Computed values

Q: What does r2SCAN give for a (100)-oriented slab of Y2NBi (around 11 Å in thickness, indices relative to the ordered structure's axes, outermost Y exchanged for Lu)?
A: The E_vac − E_F is 3.4 eV.

Q: What does HISS+SOC give for the PtB (11-20) surface (space group No. 164) (6.1 Å thick film)?
A: The E_vac − E_F is 5.1 eV.

Q: What does SOGGA give for a neutral tantalum-site vacancy (V_Ta) in a sheet of NiTa2S6 (27-atom simulation cell) (remark: doubtful)?
A: The E_vac − E_F is 5.1 eV.

Q: What does PBEsol give for the Zr6PdSe2 (10-10) surface (space group No. 189) (12.9 Å thick film)?
A: The E_vac − E_F is 3.6 eV.

Task: estimate the r2SCAN result for the AuAg (11-20) surface (space group No. 187) (4.3 Å thick film) (remark: doubtful).
Answer: E_vac − E_F 4.9 eV

Q: What does PBEsol give for the Ba2InO4 (001) surface (space group No. 139) (13.2 Å thick film)?
A: The E_vac − E_F is 4.1 eV.

Q: What does PBEsol give for the TiRh8 (110) surface (space group No. 139) (11.4 Å thick film)?
A: The E_vac − E_F is 5.0 eV.

Task: estimate the r2SCAN+SOC result for the AgCrTe2 (10-10) surface (space group No. 166) (3.4 Å thick film).
Answer: E_vac − E_F 5.1 eV

Task: estimate the LDA result for the PtNi3 (10-10) surface (space group No. 166) (5.3 Å thick film).
Answer: E_vac − E_F 5.1 eV

Task: estimate the r2SCAN result for the Sc6RuP2 (10-10) surface (space group No. 189) (12.4 Å thick film).
Answer: E_vac − E_F 2.9 eV

Q: What does r2SCAN+D3(BJ)+SOC give for the Ti6CSb2 (111) surface (space group No. 225) (4.8 Å thick film)?
A: The E_vac − E_F is 4.1 eV.

Task: estimate the r2SCAN result for the (11-20) surface of Co5Pd3 (space group P3m1) (5.2 Å film).
Answer: E_vac − E_F 4.6 eV

Task: estimate the r2SCAN result for the Sc5CN4 (001) surface (space group No. 87) (9.0 Å thick film).
Answer: E_vac − E_F 4.2 eV

Task: estimate the HISS result for a (110) film of Ti2NbRu3 (about 9 Å thick ({110} on the underlying cubic axes), with Al for the outermost Ru).
Answer: E_vac − E_F 4.6 eV

Q: What does r2SCAN+SOC give for the Ag4ZnIn2 (001) surface (space group No. 12) (14.6 Å thick film)?
A: The E_vac − E_F is 4.0 eV.

Q: What does r2SCAN give for the (001) surface of NbNi3 (space group Pmmn) (4.5 Å film)?
A: The E_vac − E_F is 4.2 eV.

Task: estimate the r2SCAN result for the BaMgAgGa (11-20) surface (space group No. 160) (7.0 Å thick film).
Answer: E_vac − E_F 3.5 eV

Task: estimate the r2SCAN+rVV10 result for the RhPt2 (001) surface (space group No. 141) (5.8 Å thick film).
Answer: E_vac − E_F 5.5 eV

Task: estimate the HISS result for the (010) surface of Y2Rh2Zn (space group Immm) (11.6 Å film).
Answer: E_vac − E_F 3.3 eV

Q: What does HSE06 give for the Mg6In2N (111) surface (space group No. 225) (10.2 Å thick film)?
A: The E_vac − E_F is 3.8 eV.

Task: estimate the r2SCAN result for the Ru4NiSi5 (100) surface (space group No. 12) (11.7 Å thick film).
Answer: E_vac − E_F 4.9 eV

Task: estimate the HSE06 result for the AlNbC2 (10-10) surface (space group No. 166) (9.0 Å thick film).
Answer: E_vac − E_F 4.5 eV

Q: What does r2SCAN give for the beta-OsP4 (001) surface (4.7 Å thick film) (remark: doubtful)?
A: The E_vac − E_F is 5.0 eV.

Q: What does optB88-vdW give for the CaNi4Sb2 (001) surface (space group No. 136) (9.8 Å thick film)?
A: The E_vac − E_F is 3.9 eV.

Q: What does PBEsol give for the CoNi2 (001) surface (space group No. 141) (5.2 Å thick film)?
A: The E_vac − E_F is 5.0 eV.

Task: estimate the r2SCAN result for an ultrathin sheet of MoReS3Se (space group No. 10) (3-layer stack) (remark: doubtful).
Answer: E_vac − E_F 4.7 eV

Task: estimate the r2SCAN result for the NbW4Mo2 (100) surface (space group No. 42) (7.9 Å thick film).
Answer: E_vac − E_F 4.1 eV

Q: What does SCAN give for the (100) surface of NbAs2 (space group C2/m) (12.2 Å film)?
A: The E_vac − E_F is 4.8 eV.

Q: What does r2SCAN give for a (110) film of PdCu4Zn5 (about 8 Å thick, with Mg for the outermost Zn)?
A: The E_vac − E_F is 4.0 eV.

Task: estimate the LDA+SOC result for the (010) surface of Ti5Ge (space group Cmmm) (19.1 Å film).
Answer: E_vac − E_F 4.8 eV

Q: What does vdW-DF-cx give for the (001) surface of PtNiZn3 (space group C2/c) (4.3 Å film)?
A: The E_vac − E_F is 4.1 eV.

Q: What does PBEsol give for a (101)-oriented slab of CaY4Pt5 (~10 Å thick ({510} of the parent cubic lattice), outermost Pt replaced by Au)?
A: The E_vac − E_F is 3.6 eV.